r2SCAN+rVV10 run on orthorhombic Sb2Se3 (Pnma), interstitial N finished: nearest-neighbour N–Se distance, charge state +3 = 1.86 Å, nearest-neighbour N–Se distance, charge state -1 = 1.88 Å, nearest-neighbour N–Sb distance, charge state -3 = 2.07 Å